Crystal	Case	Functional	Remark	Mean energy of the majority-spin Ga p level in the valence band (above the valence band edge) [eV]	Bottom of the majority-spin Ga p level in the valence band (above the valence band edge) [eV]	Top of the majority-spin Ga p level in the valence band (above the valence band edge) [eV]	Filling of the majority-spin Ga p level in the valence band [%]	Share on Ga of the majority-spin Ga p level in the valence band [%]
3C-SiC:Ga (F-43m, [Ga] = 1.8×10²¹ cm⁻³, 3.7% of C sites)	periodic dopants in charge state q = 0, undoped lattice parameters from r2SCAN, w/o SOC	HSE06 on r2SCAN geometries	not checked against measurements; the valence band edge is ill-defined	-0.080	-0.130	-0.030	100	37